Computed values

Crystal  Symmetry  Case  Functional  Result
orthorhombic PtSn4  Ccce  -0.75% equibiaxial strain in (001)  DFT-LDA  DOS near E_F (about ±0.2 eV) 0.294 states/eV per atom; total energy per atom referenced to zero strain 1.116 meV/atom; mean in-plane normal stress in the tension-positive convention -1.134 GPa
SnPtS4  P-3m1  -  GLLB-SC  calculated band gap 1.23 eV
rhombohedral KCr8O13  R-3  -  PBE+U  magnetic moment per atom 1.04 μB per atom
tetragonal SrCaO2  P4/mmm  -  r²SCAN  incompressibility 103 GPa
monoclinic Hf2ZrTiO8  Pm  -  HSE  calculated band gap 4.71 eV
orthorhombic TiWO5  Pmn21  under +2.25% shear between [010] and [001]  r²SCAN  total energy per atom referenced to zero strain 1.246 meV/atom; σ_shear 1.345 GPa
orthorhombic InGaAl4P6  C222  -  GGA-PBEsol  mean atomic volume 21.1 Å³/atom
monoclinic Ag6GeMoS8  Pm  -  GGA-PBEsol  CBM effective mass 0.96 m_0